Calculated properties

Formula	System	Method	Bader effective charge of ruthenium in the ground state [e]	Bader atomic charge q(Ru) in the core-hole final state, hole charge counted [e]
Ru(0001) (clean surface)	surface Ru atom (bonded to 9 Ru, and to N and Zr of the adsorbate; 0.2 Å above the adsorbate-free surface's top heavy atom) beside intact adsorbed Zr(NMe2)4, adsorption density 0.99 nm⁻²	r2SCAN on r2SCAN+rVV10 geometries	-0.04	-0.30